DFT results

We ran DFT (r2SCAN) on cubic ZrRe24Ga4 in I-43m and found that its ΔEf is -0.04 eV atom⁻¹.

We ran DFT (r2SCAN) on hexagonal Zr6Fe9Al2Si in P63/mcm and found that its ΔEf is -0.36 eV atom⁻¹.

When rhombohedral BeF2 (beryllium difluoride) in R-3m is calculated with r2SCAN+rVV10, the ΔEf is -3.49 eV atom⁻¹. Measurements on BeF2 (phase not stated) find a formation enthalpy of -1026.8 kJ/mol (298 K).

We ran DFT (r2SCAN) on monoclinic MnPd5Cd4 in P2/m and found that its ΔEf is -0.46 eV atom⁻¹.

We ran DFT (r2SCAN) on tetragonal TiV3Ni12 in P4/mmm and found that its ΔEf is -0.27 eV atom⁻¹.

When Pt7Ag8Sn in R-3m is calculated with DFT (r2SCAN), the ΔEf is -0.12 eV atom⁻¹.

We ran DFT (r2SCAN) on orthorhombic ThCo2CAs in Cmcm and found that its ΔEf is -0.44 eV atom⁻¹.

When MgTi3CN3 in Pm-3m is calculated with DFT (r2SCAN), the ΔEf is -1.54 eV atom⁻¹.

When monoclinic Cs2Rb3Ti8O18 in Pm is calculated with DFT (r2SCAN), the ΔEf is -2.99 eV atom⁻¹.

When orthorhombic Cu3SeI2 in Imm2 is calculated with DFT (r2SCAN), the ΔEf is -0.19 eV atom⁻¹.

We ran DFT (r2SCAN) on brucite MDH and found that its ΔEf is -1.87 eV atom⁻¹. Measurements on it find a formation enthalpy of -924.7 kJ/mol (trigonal, 298 K).

When Cs2C14Te3 in P-1 is calculated with r2SCAN+rVV10, the ΔEf is -0.18 eV atom⁻¹.

We ran DFT (r2SCAN) on orthorhombic MgAl4GeN6 in Pmn21 and found that its ΔEf is -1.32 eV atom⁻¹.

We ran DFT (r2SCAN) on matlockite-type calcium chlorofluoride and found that its ΔEf is -3.52 eV atom⁻¹.

When HfZr2TiSi6Se2 in Pmma is calculated with DFT (r2SCAN), the ΔEf is -0.88 eV atom⁻¹.

When tetragonal CaF2 (calcium difluoride) in P42/mnm is calculated with hybrid DFT (HSE06), the ΔEf is -4.03 eV atom⁻¹. As measured, CaF2 (fluorite, Fm-3m) has a formation enthalpy of -1219.6 kJ/mol (298.15 K).

When LiMg3V3O7 in R3 is calculated with DFT (r2SCAN), the ΔEf is -2.65 eV atom⁻¹.

When tetragonal Ag14Te in P4/nmm is calculated with r2SCAN+rVV10, the ΔEf is 0.01 eV atom⁻¹.

When alpha-NaVO3 in C2/c is calculated with DFT (PBEsol), the ΔEf is -2.33 eV atom⁻¹. In experiments on NaVO3 (C2/c), the formation enthalpy is -1151 kJ/mol (298 K).

When RbHf4Ta2N9 in Cmmm is calculated with DFT (r2SCAN), the ΔEf is -1.41 eV atom⁻¹.

When orthorhombic In2HfO5 in Cmcm is calculated with DFT (r2SCAN), the ΔEf is -2.51 eV atom⁻¹.

When monoclinic Zn2Sn2AsP3 in C2 is calculated with hybrid DFT (HSE06), the ΔEf is -0.26 eV atom⁻¹.

When rhombohedral Mg2Ti3Ta4N9 in R-3m is calculated with DFT (r2SCAN), the ΔEf is -1.42 eV atom⁻¹.

We ran r2SCAN+rVV10 on trigonal Al6O in P3m1 and found that its ΔEf is -0.71 eV atom⁻¹.